{"compound": "LiMgP", "space_group": "P4/nmm, #129", "method": "BLYP", "directional harmonic mean hole mass ⟨1/mh*⟩⁻¹ [m_e]": 0.611}
{"compound": "AlGaIn₂SSe₃", "space_group": "P3m1, #156", "system": "uniaxial [1-100] strain of +0.8%", "method": "PBE+D3(BJ)", "directional harmonic mean hole mass ⟨1/mh*⟩⁻¹ [m_e]": 0.237, "E_strain [meV atom⁻¹]": 0.333, "uniaxial stress σ (positive in tension) [GPa]": 0.548}
{"compound": "Ga4Al4P3As5", "space_group": "Pm", "system": "-1.6% uniaxial strain along [010]", "method": "r²SCAN", "directional harmonic mean hole mass ⟨1/mh*⟩⁻¹ [m_e]": 0.276}
{"compound": "MgO₆Sn₂Zn", "space_group": "R3, #146", "method": "mBJ", "directional harmonic mean hole mass ⟨1/mh*⟩⁻¹ [m_e]": 2.169}
{"compound": "Cd₃SeTe₂", "space_group": "Imm2, #44", "system": "biaxially strained by +1.5% in the (010) plane", "method": "r²SCAN", "directional harmonic mean hole mass ⟨1/mh*⟩⁻¹ [m_e]": 0.221, "E_strain [meV atom⁻¹]": 2.876, "mean in-plane stress σ∥ (positive = tensile) [GPa]": 1.039}
{"compound": "NbO₅Ta", "space_group": "P2₁/m, #11", "method": "GGA-PBE", "directional harmonic mean hole mass ⟨1/mh*⟩⁻¹ [m_e]": 2.444}
{"compound": "HfLaNaO₆Sn", "space_group": "I-4, #82", "system": "uniaxial [110] strain of -1.6%", "method": "MS2", "directional harmonic mean hole mass ⟨1/mh*⟩⁻¹ [m_e]": 1.718}
{"compound": "InAl2Sb2As", "space_group": "P3m1", "method": "revPBE+D3(BJ)", "directional harmonic mean hole mass ⟨1/mh*⟩⁻¹ [m_e]": 0.129}
{"compound": "MoSSe", "space_group": "P6₃mc, #186", "method": "PBE+D3(BJ)", "directional harmonic mean hole mass ⟨1/mh*⟩⁻¹ [m_e]": 0.795}
{"compound": "GeO₄Si", "space_group": "F-43m, #216", "system": "cell parameters taken from SnSiO₄", "method": "GGA-PBE", "remark": "doubtful", "directional harmonic mean hole mass ⟨1/mh*⟩⁻¹ [m_e]": 1.893}
{"compound": "BaO₆SrZr₂", "space_group": "R3m, #160", "method": "GGA-PBEsol", "remark": "doubtful", "directional harmonic mean hole mass ⟨1/mh*⟩⁻¹ [m_e]": 1.330}
{"compound": "InGaSe2", "space_group": "R3m", "method": "r²SCAN+D3(BJ)", "directional harmonic mean hole mass ⟨1/mh*⟩⁻¹ [m_e]": 0.247}